amorphous SiO2 with 4.1 OH per nm², reaction [C2H3O2]* + HfCp(NMe2)3 → NMe2* + [C2H3O2]Hf(C5H5)(NMe2)2 (HfCp(NMe2)3 = (cyclopentadienyl)tris(dimethylamido)hafnium) at a full inhibitor layer of acetic acid (bound by AcOH + OH* → C2H3O2* + H2O; 3.4 per nm²), less one molecule per cell,, 1.45 nm² cell by optB88-vdW//r²SCAN+rVV10 (remark: not checked against measurements; an unconfirmed saddle; one patch of a glass that a learned potential made; the slab has a lower form) -> ΔETS (vs. separated reactants) -0.07 eV, transition-state energy relative to the adsorbed state 1.14 eV
hydroxylated monoclinic ZrO2(-111), with 4.5 bridging OH per nm², reaction O-[C3H9Si]* + Ru(EtCp)2 → O-Ru(EtCp)* + [C3H9Si]EtCp (Ru(EtCp)2 = bis(ethylcyclopentadienyl)ruthenium) at a full inhibitor layer of (dimethylamino)trimethylsilane (bound by SiMe3(NMe2) + H* → SiC3H9* + C2H7N; 3.0 per nm²), 1.33 nm² cell by rev-vdW-DF2//r²SCAN+rVV10 (remark: not checked against measurements; from a constrained structure, not a true saddle) -> ΔETS (vs. separated reactants) 5.74 eV, transition-state energy relative to the adsorbed state 6.26 eV
clean tungsten (110) surface, reaction HfCp(NMe2)3 → C11H22HfN3* + H* (by C-H scission; HfCp(NMe2)3 = (cyclopentadienyl)tris(dimethylamido)hafnium) at a full inhibitor layer of benzenethiol (bound by PhSH → C6H5* + S* + ½ H2; 2.0 per nm²), less one molecule per cell,, surface cell area 1.48 nm² by rev-vdW-DF2//r²SCAN+rVV10 (remark: not checked against measurements) -> ΔETS (vs. separated reactants) -0.78 eV, transition-state energy relative to the adsorbed state 0.65 eV, ETS(inhibited) − ETS(uninhibited), each at its best site 1.89 eV, adsorbed-product state energy with respect to the isolated reactants -1.57 eV
clean copper (111) surface, reaction CoCp2 → Co(C5H5)* + C5H5* (CoCp2 = bis(cyclopentadienyl)cobalt) at a full inhibitor layer of butanethiol (bound by BuSH → C4H9S* + ½ H2; 6.1 per nm²), surface cell area 1.48 nm² by rev-vdW-DF2//r²SCAN+rVV10 (remark: not checked against measurements; a surface atom is drawn up, over an unknown barrier; from a constrained structure, not a true saddle) -> ΔETS (vs. separated reactants) 2.99 eV, transition-state energy relative to the adsorbed state 3.31 eV, ETS(inhibited) − ETS(uninhibited), each at its best site 2.24 eV
amorphous HfO2 with 6.7 OH per nm², reaction O-H* + HfCp2Cl2 → O-Hf(C5H5)2Cl* + HCl (HfCp2Cl2 = dichlorobis(cyclopentadienyl)hafnium) at a full inhibitor layer of bis(dimethylamino)dimethylsilane (bound by SiMe2(NMe2)2 + H* → SiC4H12N* + C2H7N; 1.7 per nm²), 1.19 nm² cell by ωB97M-V//r²SCAN+rVV10 (remark: not checked against measurements; from a constrained structure, not a true saddle; one patch of a glass that a learned potential made) -> ΔETS (vs. separated reactants) 0.54 eV, transition-state energy relative to the adsorbed state 1.33 eV, ETS(inhibited) − ETS(uninhibited), each at its best site 1.16 eV
clean ruthenium (0001) surface, reaction Ru(PhEt)(Et-chd) → Ru(PhEt)* + Et-chd* (Ru(PhEt)(Et-chd) = (1-ethyl-1,4-cyclohexadiene)(ethylbenzene)ruthenium) at a full inhibitor layer of ethanol (bound by EtOH → C2H5O* + ½ H2; 5.7 per nm²), less one molecule per cell,, surface cell area 1.57 nm² by rev-vdW-DF2//r²SCAN+rVV10 (remark: not checked against measurements; the inhibitors move aside, over an unknown barrier; the top may be a constrained point on the way into the layer) -> ΔETS (vs. separated reactants) 1.44 eV, ETS(inhibited) − ETS(uninhibited), each at its best site 3.10 eV
amorphous Al2O3 with 7.2×10¹⁴ OH/cm², reaction Mo(CO)6 → Mo(CO)5* + CO at a full inhibitor layer of pyridine (bound by pyridine → pyridine*; 0.9 per nm²), surface cell area 1.11 nm² by rev-vdW-DF2//r²SCAN+rVV10 (remark: not checked against measurements; one patch of a glass that a learned potential made; the slab has a lower form) -> ΔETS (vs. separated reactants) 0.31 eV, transition-state energy relative to the adsorbed state 1.01 eV, adsorbed-product state energy with respect to the isolated reactants -0.24 eV, ΔE_rxn (separated reactants → separated products) 0.05 eV
NH2/NH-terminated amorphous Si3N4 (4.3 NH2/nm², 4.3 NH/nm²), reaction N-H* + Hf(NEtMe)4 → N-Hf(NEtMe)3* + HNEtMe (Hf(NEtMe)4 = tetrakis(ethylmethylamido)hafnium) at a full inhibitor layer of acetylacetone (enol) (bound by Hacac + NH2* → C5H7O2* + NH3; 3.4 per nm²), less one molecule per cell,, surface cell area 1.16 nm² by r²SCAN+rVV10 (remark: not checked against measurements; from a constrained structure, not a true saddle; its edge-sharing tetrahedra may be unusually reactive; one patch of a glass that a learned potential made; the slab has a lower form) -> ΔETS (vs. separated reactants) 1.44 eV, ETS(inhibited) − ETS(uninhibited), each at its best site 2.21 eV
porous low-k organosilicate glass (SiCOH) with two methyl groups per three Si atoms (simulated as Si27C18O45H54), reaction Si-CH3 + NH3 → Si-NH2 + CH4 of one molecule with one Si-CH3 bond, attack on Si bonded to 3 O and 1 C, cleaving one typical 1.84 Å bond to C that carries 3 H and 1 Si, at 109°, 111° and 112° to that bond by PBE0-D3(BJ) on r²SCAN+rVV10 geometries (remark: barely checked against measurements; the glass is a bond-switching model; probably about 0.2 eV too low, to judge by coupled cluster on molecules) -> reaction barrier measured from the free molecule and the empty glass 2.28 eV, barrier height from the molecule's lowest-energy configuration adjacent to the bond 2.66 eV
Cu2O(100) with 5.6 bridging OH/nm² (model of native copper oxide), reaction HfCl4 → HfCl3* + Cl* at a full inhibitor layer of 3-hexyne (bound by hexyne + H* → C6H11*; 2.8 per nm²), less one molecule per cell,, surface cell area 1.43 nm² by HSE06-D3(BJ)//r²SCAN+rVV10 (remark: not checked against measurements; from a constrained structure, not a true saddle) -> ΔETS (vs. separated reactants) -1.30 eV, transition-state energy relative to the adsorbed state -0.10 eV, ETS(inhibited) − ETS(uninhibited), each at its best site -0.02 eV
clean molybdenum (110) surface, reaction Ru(tmm)(CO)3 → C7H5O3Ru* + H* (by C-H scission; Ru(tmm)(CO)3 = tricarbonyl(trimethylenemethane)ruthenium) at a full inhibitor layer of ethanol (bound by EtOH → C2H5O* + ½ H2; 5.9 per nm²), less one molecule per cell,, surface cell area 1.54 nm² by optB88-vdW//r²SCAN+rVV10 (remark: not checked against measurements; a lower path may exist; the inhibitors move aside, over an unknown barrier; the reference layer relaxed to a lower form; the top may be a constrained point on the way into the layer) -> ΔETS (vs. separated reactants) 0.42 eV, ETS(inhibited) − ETS(uninhibited), each at its best site 4.71 eV
bare TiN(100), reaction Ru(C6H6)(chd) → Ru(chd)* + C6H6* (and then C6H6 leaves to the gas; Ru(C6H6)(chd) = (benzene)(1,3-cyclohexadiene)ruthenium), 1.16 nm² cell by RPBE//r²SCAN+rVV10 (remark: r2SCAN+rVV10 missed its lab check on barriers; a higher saddle may lie on the way) -> ΔETS (vs. separated reactants) 1.52 eV